Q: What does HSE06-D3(BJ)//r2SCAN+rVV10 give for the reaction Hf(OCH3)* + F* + Si(CH3)3(OCH3)(g) → Hf(OCH3)2* + SiF(CH3)3(g) at a top Hf atom (originally bonded to 6 F; already out on the surface, 6.3 Å from its lattice site) on F-covered monoclinic HfO₂(1̄11), 18.3 F atoms/nm² (in a rebuilt form of the surface, 1.31 nm² cell) (remark: not checked against measurements; includes a rearrangement of the surface; the surface has many rebuilt forms, and lower ones may exist; the surface is metastable, as it has a lower form)?
A: The ΔE_uptake of the ligand is -0.36 eV.

Task: estimate the RPBE//r2SCAN+rVV10 result for the reaction Al(NH2)2* + F* + NH3(g) → Al(NH2)3* + HF(g) at a top Al atom (originally bonded to 6 F) on α-AlF₃(011̄2) at its sixfold-coordinated site (1.92 nm² cell) (remark: not checked against measurements).
Answer: ΔE_uptake of the ligand 1.04 eV

Q: What does rev-vdW-DF2//r2SCAN+rVV10 give for the reaction Sc* + F* + Hdmae(g) → Sc(dmae)* + HF(g) (dmae = 2-dimethylaminoethoxide) at a top Sc atom (originally bonded to 5 F) on ScF3(100) at its fivefold site (1.62 nm² cell) (remark: not checked against measurements; includes a rearrangement of the surface)?
A: The ΔE_uptake of the ligand is -0.62 eV.

Q: What does r2SCAN+rVV10 give for the reaction Zr* + en(g) → Zr(en)* (en = ethylenediamine) at the added Zr atom (originally bonded to 6 F) on β-ZrF₄(100) with one added ZrF₄ unit (1.54 nm² cell) (remark: not checked against measurements)?
A: The ΔE_uptake of the ligand is -3.25 eV.

Q: What does HSE06-D3(BJ)//r2SCAN+rVV10 give for the reaction SnH2* + F* + SiH4(g) → SnH3* + SiH3F(g) at a top Sn atom (originally bonded to 6 F) on (001) surface of SnF₄ (1.65 nm² cell) (remark: not checked against measurements; a state may be metastable)?
A: The ΔE_uptake of the ligand is 0.00 eV.

Task: estimate the rev-vdW-DF2//r2SCAN+rVV10 result for the reaction ZrH* + F* + SiH4(g) → ZrH2* + SiH3F(g) at the added Zr atom (originally bonded to 6 F) on β-ZrF₄(100) with one added ZrF₄ unit (1.54 nm² cell) (remark: not checked against measurements).
Answer: ΔE_uptake of the ligand 0.75 eV